Simulation summary

We ran r2SCAN on Cl diffusion along the coincidence interface of Cu(111) with N-terminated wurtzite AlN(000-1) (matched at 13:9 surface cells, rotated by 13.9°, AlN strained by -2.2% and -2.2%) (remark: this method missed its lab check; an idealized interface; the cell's two interfaces act on each other across the thin layer) and found that its migration barrier of the pair of substitutional Cl and a vacancy on Cu sites (along [-101]) is 1.17 eV, its migration barrier of the pair of substitutional Cl and a vacancy on Cu sites (along [1-21]) is 1.17 eV, its migration barrier of the Cl interstitial or interstitialcy (along [-101]) is 0.72 eV and its migration barrier of the Cl interstitial or interstitialcy (along [1-21]) is 0.72 eV.